## rock-salt strontium monoxide (Fm-3m)
GGA-PBEsol results
remark: this method missed its lab check
static permittivity (at 0 K): 19.7

## aluminum(III) oxide, knocked-on oxygen atom, corundum structure, PKA coordinated by 4 Al, 190-atom supercell at 0 K, recoil direction [-0.2 -0.8 1 -0.17], 61° from the direction to a bonded neighbor, impact parameter 0.9 Å with the Al atom 3.1 Å ahead, single trajectory, PKA energy 24.8 eV
HSE06 on r2SCAN geometries results
remark: not checked against measurements
energy stored in the relaxed damage: 11.18 eV

## amorphous In-Ga-Zn oxide (In:Ga:Zn = 2:2:1), H atom (of a hydroxyl; nearest O at 0.994 and 1.72 Å; its O has Ga at 1.89 Å (which has 4 O), In at 2.17 Å (6 O)) at interstitial H (charge +1; as a hydroxyl; nearest metals Ga at 2.4 Å, In at 2.5 Å, Ga at 2.7 Å, Ga at 2.8 Å and In at 3.2 Å)
r²SCAN results
remark: such values missed their lab check, which had only other elements; a learned potential made the glass
quadrupole coupling C_Q of ²H: 0.207 MHz
field-gradient asymmetry η: 0.10

## AlIr (Pm-3m), suspended (110)-oriented film, 0.64 nm in thickness,, 3 layers of atoms, upper face decorated with ordered nitrogen adatoms (7.9 nm⁻²), J ∥ [001], T = 300 K
RPBE on rescaled r2SCAN geometries results
remark: not checked against measurements
ballistic conductance per width: 7.93 G₀/nm
ballistic conductance per cross-sectional area: 0.956 ×10¹⁵ S/m²
ratio to the bulk's ballistic conductance per area: 2.77
ratio to the bulk's conductivity (at the same constant relaxation time): 1.85
ratio to the clean film's ballistic conductance (along the same crystal direction): 0.917

## W at the Σ5 (210)[001] symmetric tilt grain boundary in fcc Cu, 1.17 solute atoms per nm²
GGA-PBEsol results
remark: the same calculation in r2SCAN missed its lab check
segregation energy from its most stable site in bulk Cu (negative if bound) (most stable site): -0.34 eV

## gas-phase electron-impact dissociative ionization CH2FO + e⁻ → O⁺ + CH2F + 2e⁻, parent molecule: fluoromethoxy radical
CCSD(T)//ωB97X-D3(BJ) results
remark: not checked against measurements
thermochemical threshold energy at 0 K: 17.78 eV

## regular Hf-O bond near the interface of monoclinic HfO2(001) on amorphous SiO2, 0.3 Å into the monoclinic HfO2 from interface 1, total charge 0, reaction: Hf-O + H2 → Hf-H + H-O
HISS results
remark: one path at one site in one model; not checked against measurements
forward barrier: 1.78 eV
reverse barrier: 0.68 eV
reaction energy (final less initial state): 1.10 eV

## the aqueous cleavage of the Al-O bond of [AlF2(H2O)3-OH2]⁺ by water, 3 further explicit waters, in pure water, water exchange
ωB97M-V/SMD//B3LYP-D4 results
remark: this method missed its lab check
electronic energy of the reactant complex relative to the separated reactants: -64.4 kJ/mol
electronic energy of the transition state relative to the separated reactants (Al-O breaks): -27.8 kJ/mol
electronic energy of the product complex relative to the separated reactants: -64.5 kJ/mol

## gaseous Sb(SiMe3), name: (trimethylsilyl)antimony
ωB97M-V without VV10//ωB97X-D3(BJ) results
remark: not checked against measurements
mean static electronic polarizability: 16.9 Å³

## aqueous complexation reaction [Au(H2O)4]3+ + NH3 = [Au(NH3)(H2O)3]3+ + H2O
ωB97M-V/SMD//B3LYP-D4 with 12 explicit outer waters results
remark: this method missed its lab check; the method's mean absolute error on like measurements is 1.8 log units
log10 of the binding constant at 25 °C: 14.7
standard Gibbs energy of reaction at 25 °C: -83.8 kJ/mol

## β-gallium sesquioxide (C2/m), C replacing O (C(O)), O site with 3 Ga ligands, mean bond length 1.87 Å, net spin moment 0 μB when the charge is +2 and 1 μB when it is +1, metastable geometry at charge +2
DD-r2SCAN results
remark: one charge is never the lowest (negative U); a lower electronic state was found; the host also self-traps holes; such barriers missed their lab check, and real ones can be far lower
classical capture barrier from the configuration-coordinate curves (hole capture at charge +1): 0.06 eV
Marcus capture barrier (hole capture at charge +1): 0.03 eV

## alpha-quartz SiO2 (P3221), Mg on Si's site
r²SCAN results
remark: this charge state isn't settled
distance from the Mg atom to its nearest neighbour, O (charge +3): 1.92 Å
displacement of the Mg atom from the lattice site (charge +3): 2.28 Å
distance from the Mg atom to its nearest neighbour, O (charge -1): 1.84 Å
displacement of the Mg atom from the lattice site (charge -1): 0.36 Å
distance from the Mg atom to its nearest neighbour, O (charge -2): 1.89 Å
displacement of the Mg atom from the lattice site (charge -2): 0.19 Å